[r2SCAN] Hf4Ga3 (P6/mmm, No. 191): bulk modulus = 126 GPa
[r2SCAN] ZrMnP (Pnma, No. 62): quadrupole coupling size (Mn) = 10.2 MHz, highest NQR line (Mn) = 2.70 MHz, field gradient Vzz (P) = 2.14 ×10²¹ V/m², field gradient's asymmetry (P) = 0.46
[r2SCAN] CeNiIn4 (Cmcm, No. 63): mean Bader charge (Ce) = 1.35 e, mean Bader charge (Ni) = -0.65 e, mean Bader charge (In) = -0.17 e
[r2SCAN+rVV10] Zn3MnCr8Te16 (R3m): sizes of spin moments (with spin-orbit coupling, Mn) = 4.23 μB, sizes of spin moments (with spin-orbit coupling, Cr) = 3.16 μB, net spin moment (with spin-orbit coupling) = 29.01 μB per formula unit
[r2SCAN] La2Ge (P-62m, No. 189): shear modulus = 21.8 GPa, Young's modulus = 56.7 GPa, Poisson ratio = 0.30, density = 6.30 g/cm³, hydrostatic bulk modulus = 48.0 GPa, universal anisotropy index = 0.07
[r2SCAN] RbO2H2F (P-421m, No. 113): volume = 13.2 Å³ per atom
[r2SCAN] Hf6PdBi2 (P-62m, No. 189): elastic constant (C11) = 205 GPa, elastic constant (C12) = 97.3 GPa, elastic constant (C13) = 84.1 GPa, elastic constant (C33) = 176 GPa, elastic constant (C44) = 76.3 GPa
[r2SCAN+U] Mn2SnO4 (Imma, No. 74): bulk modulus = 144 GPa
[r2SCAN+rVV10] La4SnTe2S (Imma): electrons per atom (filled shells, La 5d) = 2.1, band centre from the Fermi level (filled shells, La 5d) = -2.75 eV, electrons per atom (filled shells, La 4f) = 0.2, band centre from the Fermi level (filled shells, La 4f) = -1.97 eV, electrons per atom (filled shells, Sn 5s) = 1.3, band centre from the Fermi level (filled shells, Sn 5s) = -6.99 eV
[r2SCAN] Sr2MgTaO6 (Fm-3m, No. 225): volume = 12.8 Å³ per atom
[r2SCAN] La3ZrIn12 (P4/mmm, No. 123): shear modulus = 29.4 GPa, Young's modulus = 75.7 GPa, Poisson ratio = 0.29, density = 7.57 g/cm³, hydrostatic bulk modulus = 59.4 GPa, universal anisotropy index = 0.00
[r2SCAN+U] CaFeGe2O6 (C2/c, No. 15): gap slope with pressure = -9.8 meV/GPa, calculated gap slope with log volume = 1.04 eV, calculated least direct gap slope with log volume = 1.02 eV, log moment slope with log volume = 0.02, hydrostatic bulk modulus = 106 GPa
[r2SCAN] Sc2IrGa (Fm-3m, No. 225): colour CIELAB (L*) = 63, colour CIELAB (a*) = 13, colour CIELAB (b*) = -8, colour CIELAB (C*) = 15
[r2SCAN] CaYAuSi3 (Fmmm): field gradient Vzz (Ca) = -0.83 ×10²¹ V/m², field gradient's asymmetry (Ca) = 0.48, quadrupole coupling size (Ca) = 0.821 MHz, highest NQR line (Ca) = 0.172 MHz, field gradient Vzz (Y) = -1.70 ×10²¹ V/m², field gradient's asymmetry (Y) = 0.81
[r2SCAN] CaGa2Al (Pnma): nearest neighbours (Ga–Ga) = 2.47 Å, nearest neighbours (Ga–Al) = 2.57 Å, nearest neighbours (Ca–Ga) = 3.12 Å
[r2SCAN] Zn2Ga2Sn (I4/mmm, No. 139): colour CIELAB (L*) = 94, colour CIELAB (a*) = 0.00, colour CIELAB (b*) = 0.00, colour CIELAB (C*) = 0.00
[r2SCAN] WMo2Fe (Cmmm, No. 65): magnetic moment = 0.00 μB per atom
[r2SCAN] ilmenite-type AgSbO3: mean Bader charge (Ag) = 0.72 e, mean Bader charge (Sb) = 3.01 e, mean Bader charge (O) = -1.24 e
[r2SCAN+rVV10] IOCl (P21/c, No. 14): quadrupole coupling size (Cl) = 40.0 MHz, highest NQR line (Cl) = 20.4 MHz, field gradient Vzz (O) = 17.8 ×10²¹ V/m², field gradient's asymmetry (O) = 0.44, quadrupole coupling size (O) = 11.0 MHz, highest NQR line (O) = 3.18 MHz
[HSE06] C13H8AgF3N2O3S2 (P-1): calculated least direct gap = 3.45 eV, calculated band gap with spin-orbit coupling = 3.39 eV
[r2SCAN] Y3Au2Zn2Si4 (Immm, No. 71): formation energy = -0.66 eV per atom
[r2SCAN] Ti4NbC3N2 (R-3m): states at the Fermi level per eV per atom of its element (Ti 3d) = 0.45, states at the Fermi level per eV per atom of its element (Nb 4d) = 0.47, states at the Fermi level per eV per atom of its element (C 2p) = 0.11, states at the Fermi level per eV per atom of its element (N 2p) = 0.11
[r2SCAN] V4GeSiC2 (P-6m2) (remark: metallic, and in good metals electrons carry most of the heat): bulk over shear modulus = 1.77, longitudinal sound speed = 7.84 km/s, transverse sound speed = 4.45 km/s, mean sound speed = 4.95 km/s, Debye temperature = 653 K, minimum lattice thermal conductivity = 1.8 W/(m K)
[r2SCAN] Pd6Au5S (Immm): states at the Fermi level = 0.37 per eV per atom